DFT results

## a-In–Ga–Zn–O with cation ratio In:Ga:Zn = 5:1:3, Zn atom (with a share of the trapped electrons; neighbours O at 1.95, 1.99 and 2.05 Å; nearest metal In at 2.54 Å; 4.71 Å from the defect) at interstitial H (charge -1; as a hydroxyl; nearest metals Zn at 2.3 Å, In at 2.6 Å, Ga at 2.8 Å, In at 2.9 Å and Zn at 3.0 Å)
LAK ΔSCF on r²SCAN geometries results
remark: not checked against measurements; a learned potential made the glass; it may ionize in a larger cell; metals trap two of the electrons, and in HSE06 such forms are almost never as stable as charge +1; without the cell's charged background, about 0.2 eV higher per unit of positive charge
core-electron binding energy shift ΔCEBE of Zn 2p from the Zn mean in the defect-free film: -0.16 eV

## amorphous Ga-Zn oxide (Ga:Zn = 1:5), random atom, defect-free
HSE06 ΔSCF on r²SCAN geometries results
remark: not checked against measurements; a learned potential made the glass
site-averaged Zn 2p CLS (14 sites, site BE minus mean Zn BE in the defect-free film): 0.06 eV
Zn 2p core-level binding energy shift relative to the Zn average in the defect-free film (minimum over 14 sites): -0.70 eV
Zn 2p core-level shift (CLS) from the mean Zn 2p BE of the defect-free film, maximum across 14 sites: 0.89 eV
Zn 2p ΔBE spread (1σ over 14 sites): 0.40 eV
Zn 2p core-level shift (CLS) averaged over the 3 sites with 3 O as bonded neighbours and referenced to the mean Zn binding energy in the defect-free film: 0.67 eV
Zn 2p core-level shift (CLS) averaged over the 10 sites with 4 O as bonded neighbours and referenced to the mean Zn binding energy in the defect-free film: -0.10 eV

## amorphous HfO2 on amorphous In3GaZn2O8, Zn atom (bonded to 5 O at 1.89 to 2.25 Å; 3.0 Å from the defect's centre; 1.1 Å into the amorphous In3GaZn2O8 from the interface) at an O vacancy with added NH (charge +6; 0.7 Å into the amorphous In3GaZn2O8 from the interface) in a stack
HSE06 ΔSCF results
remark: atoms' shifts narrowly missed their lab check; one small model of the interface; includes a wider rearrangement of the stack; atoms move off their sites; the passivant doesn't stay bonded at the defect; a lower structure may be missing
ΔE$_B$(Zn 2p) referenced to the average line position inside the a-In$_3$GaZn$_2$O$_8$ layer without the defect: 1.40 eV

## amorphous In-Zn oxide (In:Zn = 5:1), Zn atom (neighbours O at 1.99, 2.00 and 2.06 Å; H at 1.62 Å; nearest metal In at 3.13 Å; 1.62 Å from the defect) at an O vacancy holding one H (charge +1; as H on metal; the missing O was bonded to 2 In and 1 Zn; nearest metals Zn at 1.9 Å, In at 2.2 Å, In at 2.6 Å, Zn at 2.7 Å and In at 3.3 Å)
LAK ΔSCF on r²SCAN geometries results
remark: not checked against measurements; a learned potential made the glass; includes a lasting rearrangement of the glass; without the cell's charged background, about 0.2 eV higher per unit of positive charge
core-electron binding energy shift ΔCEBE of Zn 2p from the Zn mean in the defect-free film: 0.37 eV

## beta-Ga$_2$O$_3$ (C2/m), nearest-neighbor $\mathrm{N_{O}}$–$\mathrm{Zn_{Ga}}$ pair, charge 0, on the O site with 3 Ga at 1.84 to 1.94 Å and the Ga site with 4 O at 1.84 to 1.87 Å, atom: Zn with 3 O at 1.90 to 1.97 Å and 1 N at 2.00 Å, part of the defect
HSE06 ΔSCF on r²SCAN geometries results
remark: such values missed their lab check, which had only other elements
ΔE$_B$(Zn 2p) relative to Zn_Ga (q = -1): 0.54 eV

## Ga-Zn-O in the amorphous phase (Ga:Zn at. ratio 1:1), Zn atom (with a share of the trapped electrons; neighbours O at 1.87, 2.13 and 2.18 Å; nearest metal Ga at 2.48 Å; 1.41 Å from the defect) at an O vacancy (charge 0; the missing O was bonded to 1 Ga and 2 Zn; nearest metals Zn at 1.4 Å, Ga at 1.7 Å, Zn at 1.9 Å, Ga at 3.1 Å and Ga at 3.4 Å)
LAK ΔSCF on r²SCAN geometries results
remark: not checked against measurements; a learned potential made the glass
core-electron binding energy shift ΔCEBE of Zn 2p from the Zn mean in the defect-free film: 0.27 eV

## a-In–Ga–Zn–O with cation ratio In:Ga:Zn = 5:1:6, Zn atom (neighbours O at 1.99, 2.06 and 2.07 Å; H at 1.64 Å; nearest metal In at 2.90 Å; 1.64 Å from the defect) at an O vacancy with one H 2.7 Å away (charge -1; as H on metal; the missing O was bonded to 1 In, 1 Ga and 1 Zn; the metals nearest to the vacant site are Ga at 1.6 Å, Zn at 1.7 Å, In at 2.3 Å, Zn at 3.2 Å and Zn at 3.7 Å)
LAK ΔSCF on r²SCAN geometries results
remark: not checked against measurements; a learned potential made the glass; it may ionize in a larger cell; metals trap two of the electrons, and in HSE06 such forms are almost never as stable as charge +1; without the cell's charged background, about 0.2 eV higher per unit of positive charge
core-electron binding energy shift ΔCEBE of Zn 2p from the Zn mean in the defect-free film: -0.14 eV

## a-In–Ga–Zn–O with cation ratio In:Ga:Zn = 1:1:4, Zn atom (with a share of the trapped electrons; neighbours O at 1.96 and 1.97 Å; nearest metal Zn at 2.42 Å; 1.66 Å from the defect) at an O vacancy with one H 4.2 Å away (charge -1; as H on metal; the missing O was bonded to 4 Zn; the metals nearest to the vacant site are Zn at 1.5 Å, Zn at 1.7 Å, In at 2.1 Å, Zn at 2.7 Å and Zn at 3.3 Å)
LAK ΔSCF on r²SCAN geometries results
remark: not checked against measurements; a learned potential made the glass; it may ionize in a larger cell; metals trap two of the electrons, and in HSE06 such forms are almost never as stable as charge +1; without the cell's charged background, about 0.2 eV higher per unit of positive charge
core-electron binding energy shift ΔCEBE of Zn 2p from the Zn mean in the defect-free film: -0.24 eV

## Ga-Zn-O in the amorphous phase (Ga:Zn at. ratio 1:2), Zn atom (with a share of the trapped electrons; neighbours O at 1.86 and 1.99 Å; nearest metal Ga at 2.37 Å; 1.39 Å from the defect) at an O vacancy (charge 0; the missing O was bonded to 1 Ga and 3 Zn; nearest metals Zn at 1.4 Å, Ga at 1.7 Å, Zn at 2.5 Å, Zn at 2.7 Å and Zn at 2.8 Å)
LAK ΔSCF on r²SCAN geometries results
remark: not checked against measurements; a learned potential made the glass
core-electron binding energy shift ΔCEBE of Zn 2p from the Zn mean in the defect-free film: 0.12 eV

## a-In–Ga–Zn–O with cation ratio In:Ga:Zn = 1:1:2, Zn atom (neighbours O at 1.89, 1.95 and 1.95 Å; H at 1.61 Å; nearest metal In at 2.88 Å; 1.61 Å from the defect) at an O vacancy holding one H (charge -1; as H on metal; the missing O was bonded to 1 In, 1 Ga and 2 Zn; nearest metals In at 1.6 Å, Ga at 1.6 Å, Zn at 2.5 Å, Ga at 2.9 Å and Zn at 2.9 Å)
LAK ΔSCF on r²SCAN geometries results
remark: not checked against measurements; a learned potential made the glass; metals trap two of the electrons, and in HSE06 such forms are almost never as stable as charge +1; without the cell's charged background, about 0.2 eV higher per unit of positive charge
core-electron binding energy shift ΔCEBE of Zn 2p from the Zn mean in the defect-free film: -0.61 eV

## In-Zn-O in the amorphous phase (In:Zn at. ratio 1:2), Zn atom (with a share of the trapped electrons; neighbours O at 1.96, 2.04 and 2.17 Å; nearest metal Zn at 2.48 Å; 4.04 Å from the defect) at interstitial H (charge -1; as a hydroxyl; nearest metals Zn at 2.5 Å, Zn at 2.6 Å, Zn at 2.6 Å, In at 2.7 Å and In at 2.7 Å)
r²SCAN ΔSCF results
remark: not checked against measurements; a learned potential made the glass; it may ionize in a larger cell; metals trap two of the electrons, and in HSE06 such forms are almost never as stable as charge +1; includes a lasting rearrangement of the glass; without the cell's charged background, about 0.2 eV higher per unit of positive charge
core-electron binding energy shift ΔCEBE of Zn 2p from the Zn mean in the defect-free film: -0.01 eV

## amorphous In-Ga-Zn oxide (In:Ga:Zn = 2:1:1), Zn atom (neighbours O at 1.90, 1.92 and 2.15 Å; H at 1.70 Å; nearest metal In at 2.88 Å; 1.7 Å from the defect) at an O vacancy holding one H (charge -1; as H on metal; the missing O was bonded to 3 In and 1 Zn; nearest metals Zn at 1.7 Å, In at 1.9 Å, In at 2.0 Å, In at 2.4 Å and Ga at 3.7 Å)
r²SCAN ΔSCF results
remark: not checked against measurements; a learned potential made the glass; it may ionize in a larger cell; metals trap two of the electrons, and in HSE06 such forms are almost never as stable as charge +1; without the cell's charged background, about 0.2 eV higher per unit of positive charge
core-electron binding energy shift ΔCEBE of Zn 2p from the Zn mean in the defect-free film: 0.01 eV

## amorphous In-Ga-Zn oxide (In:Ga:Zn = 1:4:1), Zn atom (neighbours O at 1.88, 1.93, 2.04 and 2.09 Å; nearest metal Ga at 2.93 Å; 2.67 Å from the defect) at an O vacancy (charge +2; the missing O was bonded to 2 Ga and 1 Zn; nearest metals Ga at 2.0 Å, Ga at 2.3 Å, Ga at 2.6 Å, Zn at 2.7 Å and In at 3.4 Å)
HSE06 ΔSCF on r²SCAN geometries results
remark: not checked against measurements; a learned potential made the glass; includes a lasting rearrangement of the glass; without the cell's charged background, about 0.2 eV higher per unit of positive charge
core-electron binding energy shift ΔCEBE of Zn 2p from the Zn mean in the defect-free film: 0.22 eV

## a-In–Ga–Zn–O with cation ratio In:Ga:Zn = 2:1:2, Zn atom (with a share of the trapped electrons; neighbours O at 1.89, 1.89 and 1.93 Å; nearest metal Zn at 2.85 Å; 2.54 Å from the defect) at an O vacancy (charge 0; the missing O was bonded to 1 In and 3 Zn; nearest metals Zn at 1.5 Å, In at 1.9 Å, Zn at 2.3 Å, Zn at 2.5 Å and Zn at 3.7 Å)
HSE06 ΔSCF on r²SCAN geometries results
remark: not checked against measurements; a learned potential made the glass
core-electron binding energy shift ΔCEBE of Zn 2p from the Zn mean in the defect-free film: 0.52 eV

## amorphous SiO2 on amorphous InGaZnO4, Zn atom (bonded to 1 N at 1.91 Å and 3 O at 1.92 to 2.08 Å; bonded to the added N; 0.5 Å into the amorphous InGaZnO4 from the interface) at an O vacancy with added N (charge +1; 0.3 Å into the amorphous InGaZnO4 from the interface) in a stack
PBEsol ΔSCF on HSE06 geometries results
remark: atoms' shifts narrowly missed their lab check; one small model of the interface; includes a wider rearrangement of the stack
ΔE$_B$(Zn 2p) referenced to the average line position inside the a-InGaZnO$_4$ layer without the defect: 0.31 eV
Zn 2p binding energy shift due to initial-state effects, relative to the line averaged over the interior of the amorphous InGaZnO$_4$ before the defect is introduced: 0.44 eV
final-state contribution to the Zn 2p core-level shift relative to the mean line inside defect-free amorphous InGaZnO$_4$: -0.13 eV

## a-In–Ga–Zn–O with cation ratio In:Ga:Zn = 1:3:6, Zn atom (neighbours O at 1.99, 2.00 and 2.03 Å; H at 1.61 Å; nearest metal Zn at 2.89 Å; 1.61 Å from the defect) at an O vacancy holding one H (charge -1; as H on metal; the missing O was bonded to 2 Ga and 2 Zn; nearest metals Zn at 1.8 Å, Zn at 2.2 Å, Ga at 2.7 Å, Ga at 3.1 Å and Ga at 3.4 Å)
HSE06 ΔSCF on r²SCAN geometries results
remark: not checked against measurements; a learned potential made the glass; it may ionize in a larger cell; metals trap two of the electrons, and in HSE06 such forms are almost never as stable as charge +1; without the cell's charged background, about 0.2 eV higher per unit of positive charge
core-electron binding energy shift ΔCEBE of Zn 2p from the Zn mean in the defect-free film: 0.32 eV

## a-In–Ga–Zn–O with cation ratio In:Ga:Zn = 3:1:1, Zn atom (with a share of the trapped electrons; neighbours O at 2.00, 2.02 and 2.07 Å; nearest metal In at 2.60 Å; 4.19 Å from the defect) at interstitial H (charge -1; as a hydroxyl; nearest metals Zn at 2.4 Å, In at 2.6 Å, Ga at 2.6 Å, In at 2.7 Å and In at 2.9 Å)
r²SCAN ΔSCF results
remark: not checked against measurements; a learned potential made the glass; metals trap two of the electrons, and in HSE06 such forms are almost never as stable as charge +1; includes a lasting rearrangement of the glass; without the cell's charged background, about 0.2 eV higher per unit of positive charge
core-electron binding energy shift ΔCEBE of Zn 2p from the Zn mean in the defect-free film: 0.20 eV

## amorphous Al2O3 on amorphous InGaZn4O7, Zn atom (bonded to 1 N at 1.88 Å and 2 O at 1.96 to 2.11 Å; bonded to the added N; 2.8 Å into the amorphous InGaZn4O7 from the interface) at an O vacancy with added N (charge -1; 2.1 Å into the amorphous InGaZn4O7 from the interface) in a stack
HSE06 ΔSCF results
remark: atoms' shifts narrowly missed their lab check; one small model of the interface
Zn 2p binding energy shift with respect to the same atom without the defect: -0.90 eV

## a-In–Ga–Zn–O with cation ratio In:Ga:Zn = 10:1:1, Zn atom (neighbours O at 1.81, 1.88 and 1.98 Å; nearest metal In at 2.94 Å; 2.48 Å from the defect) at an O vacancy (charge +2; the missing O was bonded to 2 In and 1 Zn; nearest metals In at 2.4 Å, Zn at 2.5 Å, In at 2.6 Å, In at 3.3 Å and In at 3.6 Å)
r²SCAN ΔSCF results
remark: not checked against measurements; a learned potential made the glass; the structure isn't a minimum in HSE06; includes a lasting rearrangement of the glass; without the cell's charged background, about 0.2 eV higher per unit of positive charge
core-electron binding energy shift ΔCEBE of Zn 2p from the Zn mean in the defect-free film: 0.59 eV

## a-Al$_2$O$_3$/a-InGaZnO$_4$ stack, Zn atom (bonded to 4 O at 1.94 to 2.05 Å; 2.9 Å from the defect's centre; 0.3 Å into the amorphous InGaZnO4 from the interface) at C on O's site with added H (charge +7; 2.8 Å into the amorphous InGaZnO4 from the interface) in a stack
r²SCAN ΔSCF on HSE06 geometries results
remark: atoms' shifts narrowly missed their lab check; one small model of the interface; includes a wider rearrangement of the stack; an unsure alignment; atoms move off their sites
ΔE$_B$(Zn 2p) referenced to the average line position inside the a-InGaZnO$_4$ layer without the defect: 2.05 eV

## amorphous In-Ga-Zn oxide (In:Ga:Zn = 4:1:1), metal atom (of those within 4 Å) whose 1s level changes most at an O vacancy (charge +2)
HSE06 ΔSCF on r²SCAN geometries results
remark: not checked against measurements; a learned potential made the glass; without the cell's charged background, about 0.2 eV higher per unit of positive charge; some sites include a lasting rearrangement of the glass
Zn 2p XPS binding-energy shift from the element's average in the defect-free film (mean over 7 Zn-occupied sites): 0.26 eV
Zn 2p BE shift vs. the defect-free film's Zn mean (lowest of 7 Zn sites): -0.08 eV
highest zinc 2p binding-energy shift among the 7 sites occupied by zinc, with that element's mean in the defect-free film taken as zero: 0.64 eV

## CuAu-type InGaAs$_2$, nearest-neighbor $\mathrm{Zn_{Ga}}$–$\mathrm{Vac_{As}}$ pair, In and Ga in alternate (001) planes (the real alloy is mostly random), charge 0, atom: Zn with 3 As at 2.39 to 2.40 Å, part of the defect
HSE06 ΔSCF on r²SCAN geometries results
remark: such values missed their lab check, which had only other elements; one k-point can split like atoms by about 0.3 eV
ΔE$_B$(Zn 2p) relative to Zn_Ga (q = -1): 0.73 eV

## In-Zn-O in the amorphous phase (In:Zn at. ratio 1:5), Zn atom (neighbours O at 1.97, 2.01, 2.02 and 2.02 Å; nearest metal Zn at 2.93 Å; 2.94 Å from the defect) at interstitial H (charge +1; as a hydroxyl; nearest metals Zn at 2.3 Å, Zn at 2.4 Å, Zn at 2.5 Å, Zn at 2.5 Å and Zn at 2.8 Å)
HSE06 ΔSCF on r²SCAN geometries results
remark: not checked against measurements; a learned potential made the glass; without the cell's charged background, about 0.2 eV higher per unit of positive charge
core-electron binding energy shift ΔCEBE of Zn 2p from the Zn mean in the defect-free film: 0.11 eV

## cubic GaAs, nearest-neighbor $\mathrm{B_{Ga}}$–$\mathrm{Zn_{Ga}}$ pair, charge -1, atom: Zn with 4 As at 2.44 to 2.47 Å, part of the defect
PBEsol ΔSCF on r²SCAN geometries results
remark: such values missed their lab check, which had only other elements; one k-point can split like atoms by about 0.3 eV
ΔE$_B$(Zn 2p) relative to Zn_Ga (q = -1): 0.02 eV

## amorphous In-Zn oxide (In:Zn = 1:3), Zn atom (neighbours O at 2.01, 2.04, 2.05 and 2.13 Å; H at 1.76 Å; nearest metal Zn at 2.78 Å; 1.76 Å from the defect) at an O vacancy holding one H (charge +1; as H on metal; the missing O was bonded to 1 In and 3 Zn; nearest metals Zn at 1.8 Å, Zn at 2.0 Å, In at 2.4 Å, Zn at 2.5 Å and Zn at 3.0 Å)
HSE06 ΔSCF on r²SCAN geometries results
remark: not checked against measurements; a learned potential made the glass; without the cell's charged background, about 0.2 eV higher per unit of positive charge
core-electron binding energy shift ΔCEBE of Zn 2p from the Zn mean in the defect-free film: 0.13 eV

## In-Zn-O in the amorphous phase (In:Zn at. ratio 2:1), Zn atom (neighbours O at 1.93, 2.04 and 2.11 Å; H at 1.70 Å; nearest metal Zn at 2.73 Å; 1.7 Å from the defect) at an O vacancy holding one H (charge +1; as H on metal; the missing O was bonded to 1 In and 2 Zn; nearest metals Zn at 1.9 Å, In at 1.9 Å, Zn at 2.4 Å, In at 3.4 Å and In at 3.5 Å)
r²SCAN ΔSCF results
remark: not checked against measurements; a learned potential made the glass; without the cell's charged background, about 0.2 eV higher per unit of positive charge
core-electron binding energy shift ΔCEBE of Zn 2p from the Zn mean in the defect-free film: 0.84 eV

## cuprite (Cu$_2$O), nearest-neighbor $\mathrm{Zn_{Cu}}$–$\mathrm{Vac_{O}}$ pair, charge +1, atom: Zn with 1 O at 1.93 Å and 3 Cu at 2.46 to 2.48 Å, part of the defect
r²SCAN ΔSCF results
remark: such values missed their lab check, which had only other elements; less sure, as charge may have moved towards the hole
ΔE$_B$(Zn 2p) relative to Zn_Cu (q = +1): -0.29 eV
final-state contribution to the Zn 2p core-level shift relative to Zn on the Cu site in charge state +1: -0.09 eV

## a-In–Ga–Zn–O with cation ratio In:Ga:Zn = 1:2:1, Zn atom (with a share of the trapped electrons; neighbours O at 1.91, 2.16 and 2.23 Å; nearest metal Ga at 2.35 Å; 2.37 Å from the defect) at interstitial H (charge -1; as a hydroxyl; nearest metals Ga at 2.2 Å, Zn at 2.4 Å, Zn at 2.5 Å, Ga at 2.5 Å and Zn at 2.6 Å)
LAK ΔSCF on r²SCAN geometries results
remark: not checked against measurements; a learned potential made the glass; metals trap two of the electrons, and in HSE06 such forms are almost never as stable as charge +1; includes a lasting rearrangement of the glass; without the cell's charged background, about 0.2 eV higher per unit of positive charge
core-electron binding energy shift ΔCEBE of Zn 2p from the Zn mean in the defect-free film: -0.38 eV

## zinc-blende ZnS (F$\bar{4}$3m), nearest-neighbor $\mathrm{Al_{Zn}}$–$\mathrm{Vac_{S}}$ pair, charge -1, atom: Zn with 3 S at 2.44 to 2.95 Å and 1 Al at 2.49 Å, 1.7 Å from the defect
PBEsol ΔSCF on r²SCAN geometries results
remark: such values missed their lab check, which had only other elements
Zn 2p BE shift vs. pristine crystal: -0.71 eV

## cubic ZnSe, nearest-neighbor $\mathrm{Cl_{Se}}$–$\mathrm{Vac_{Zn}}$ pair, charge -1, atom: Zn with 3 Se at 2.43 to 2.44 Å and 1 Cl at 2.48 Å, 2.5 Å from the defect
HSE06 ΔSCF on r²SCAN geometries results
remark: such values missed their lab check, which had only other elements
Zn 2p BE shift vs. pristine crystal: 0.08 eV

## amorphous HfO2 on amorphous InGaZn4O7, Zn atom (bonded to 1 H at 1.84 Å and 4 O at 2.01 to 2.18 Å; bonded to the added H; 0.2 Å into the amorphous InGaZn4O7 from the interface) at an O vacancy with added 2 H (charge +2; 1.4 Å into the amorphous InGaZn4O7 from the interface) in a stack
HSE06 ΔSCF results
remark: atoms' shifts narrowly missed their lab check; one small model of the interface; includes a wider rearrangement of the stack; atoms move off their sites
Zn 2p binding energy shift with respect to the same atom without the defect: 0.16 eV

## a-InGaZnO$_4$, Zn atom (neighbours O at 1.96, 1.99, 2.12 and 2.43 Å; H at 1.62 Å; nearest metal Ga at 2.78 Å; 1.62 Å from the defect) at an O vacancy with one H 2.1 Å away (charge -1; as H on metal; the missing O was bonded to 1 Ga and 2 Zn; the metals nearest to the vacant site are Zn at 1.4 Å, Ga at 1.6 Å, Zn at 2.8 Å, Zn at 3.4 Å and Zn at 3.6 Å)
HSE06 ΔSCF on r²SCAN geometries results
remark: not checked against measurements; a learned potential made the glass; metals trap two of the electrons, and in HSE06 such forms are almost never as stable as charge +1; without the cell's charged background, about 0.2 eV higher per unit of positive charge
core-electron binding energy shift ΔCEBE of Zn 2p from the Zn mean in the defect-free film: -0.46 eV